Calculated properties

Task: estimate the PBE result for tetragonal CuNi3 [I4/mmm, no. 139] (-3% uniaxial strain along [110]).
Answer: volume per atom 11.0 Å^3/atom

Measurements on SnCdCu2Se4 (I-42m) find a band gap of 0.96 eV (tetragonal).
Task: estimate the HSE06 result for stannite-type SnCdCu2Se4.
Answer: calculated direct gap Eg,dir 0.598 eV

Task: estimate the GW (G₀W₀@LDA) result for trigonal MoWSe3Te [P3m1, no. 156] (remark: doubtful).
Answer: calculated E_gap 0.63 eV

Q: What does LDA give for ZrWN [P3m1] (on the lattice of ZrWC)?
A: The calculated E_gap is 0.00 eV.

Task: estimate the LDA result for CrMn2Sn [Fm-3m] (remark: doubtful).
Answer: density of states N(E) averaged over approximately EF ± 0.2 eV 1.252 states/eV per atom, average band velocity magnitude at EF 1.580 10⁵ m/s and maximum site-projected spin moment 1.765 μ_B

Task: estimate the PBE+D3(BJ) result for trigonal Mo2Ta2S7Se [P3m1, no. 156].
Answer: heat of formation -1.03 eV/atom

Task: estimate the PBE result for rhombohedral CdPb3S4 [R-3m, no. 166] (+3% biaxial strain in the (0001) plane).
Answer: volume per atom 26.1 Å^3/atom

Task: estimate the HSE06@PBE result for a sheet of Ge2SeTe (+0.5% biaxial strain in its plane).
Answer: ionization potential 4.41 eV

Task: estimate the optB86b-vdW result for tetragonal Al2FeMn [P4/mmm, no. 123] (-1% uniaxial strain along [100]).
Answer: calculated E_gap 0.00 eV

Q: What does PET-OMAD-S (machine-learned potential) give for monoclinic AlIn4As5 [Cm, no. 8] (+1.5% uniaxial strain along [010])?
A: The volume per atom is 27.2 Å^3/atom.

As measured, unstrained SiC (21R, R3m) has a band gap of 2.86 eV (4.2 K, indirect, exciton gap (exciton binding energy not added)).
Task: estimate the GFN1-xTB (tight binding) result for 21R-SiC [R3m, no. 160] (+0.5% biaxial strain in the (11-20) plane).
Answer: calculated E_gap 2.16 eV

Task: estimate the PBE result for orthorhombic MoWO6 [Cmcm, no. 63] (Cmcm order with 67% unlike pairs).
Answer: volume per atom 14.4 Å^3/atom

Q: What does PBE give for tetragonal SiGe [I-4m2, no. 119]?
A: The lattice constant a is 3.960 Å, the lattice parameter c is 16.81 Å, the density is 3.805 g/cm^3 and the mean nearest-neighbour (NN) spacing is 2.414 Å.

Q: What does GFN1-xTB (tight binding) give for trigonal WSSe [P-3m1, no. 164]?
A: The volume per atom is 17.9 Å^3/atom.

Task: estimate the HSE06@PBE result for a freestanding sheet of CdSeMoO6 (-3% biaxial strain in its plane).
Answer: conduction band minimum below the vacuum level 4.54 eV

Q: What does PBEsol give for NbN [Fm-3m] (remark: without LO-TO splitting)?
A: The highest optical phonon frequency at Γ is 406 1/cm.